Computed values

hexagonal Ru (space group P6_3/mmc), atomic bromine adsorbed on the (0001) surface, unreconstructed, with the B step (close-packed, with a triangular microfacet), on the vicinal (01-19) surface with terraces 10.5 Å wide on average, between A and B steps in turn, one Br per 8.1 Å of step, with Br in the terrace's middle, in an fcc hollow, bonded to 3 Ru of the terrace / DFT-PBEsol (remark: converged only to about 0.04 eV) / work-function shift Δφ with respect to the clean surface -0.09 eV